According to DFT-PBE, the scandium gallium aluminum oxide ScGa2AlO6 (R3, No. 146) (remark: doubtful: it includes the strain energy of another functional's geometry) has an energy relative to the composition-weighted average of Ga3AlO6 and Sc3AlO6 in their R3 forms of 9.924 meV per atom.